First-principles data

crystal, symmetry, system, method, result
CrMn4SbO8, C2, -, PBE+U, a-axis length 10.85 Å; b-axis lattice constant 6.214 Å; length of lattice vector c 6.229 Å; lattice parameter β (conventional cell) 123.3 °
ordered Na0.5Li0.5NbO3, R3, "(0001) biaxial strain, ε = +2%", DFT (PBEsol), me* 1.14 m_e
zirconium monosilicide, Fm-3m, same cell size and shape as ZrAs, PW91, density of states within about 0.2 eV of the Fermi energy 0.260 states/eV per atom; mean magnitude of the group velocity on the Fermi surface 4.273 10⁵ m/s; polycrystalline shear modulus in the Voigt-Reuss-Hill approximation 43.96 GPa; Young's modulus E in the Hill approximation 114.7 GPa; single-crystal elastic constant C11 227.2 GPa; single-crystal elastic constant C12 32.69 GPa
NbVBi3O9, P21, -, PBE+U, a-axis length 5.522 Å; b-axis lattice constant 5.571 Å; length of lattice vector c 12.83 Å; lattice parameter β (conventional cell) 101.8 °